First-principles data

[HSE (25% exact exchange in Si, 33% in Ge) defect energies in mass action] 900 °C-grown Si_(1−x)Ge_x:B (x = 7%, B concentration 10^18.55 cm⁻³): log10 of the holes per cm³ = 18.55, supersaturation = -0.140 eV
[PBE] Ta Σ5(210) GB with Al: segregation energy = -0.948 eV per solute, embrittling potency = 0.098 eV per solute, segregation energy of the least bound solute = -0.948 eV, boundary expansion = 0.857 Å
[r2SCAN] SeZn in P4/nmm, tetragonal: electronic permittivity by r2SCAN = 6.31; vs measured: SeZn (cubic, F-43m): electronic permittivity = 5.9
[r2SCAN+rVV10] Cl3Li2Tl(011) in Immm, orthorhombic (remark: perhaps lowered by a distortion): surface energy = 0.6 J/m²
[r2SCAN] O4ScSrY in P4122, tetragonal: formation energy = -3.6 eV per atom
[r2SCAN+rVV10] BaSbSc3 in I4/mmm, tetragonal (remark: the magnetic order is undecided): magnetic moment = 0.0 μB per atom
[HSE06] F6PbTh in P-6m2, hexagonal: calculated least direct gap = 5.81 eV
[PBEsol] Si: silicon with 1 C and 1 Si added, in charge state +2, structure 19a96a: energy from the start = 0.40 eV
[r2SCAN] GeSb3Zr2 in Pmc21, orthorhombic: formation energy = -0.6 eV per atom
[r2SCAN] Al6Cd4O12S in I-43m, cubic: volume = 15 Å³ per atom
[the study of adsorption in HSE06+D4 (starting from r2SCAN+rVV10's structures)] CuGa5Te8(001) in P-42m, tetragonal: adsorption energy of CO by HSE06+D4 = -0.64 eV
[r2SCAN] Co3Pa in Pm-3m, cubic: volume = 14 Å³ per atom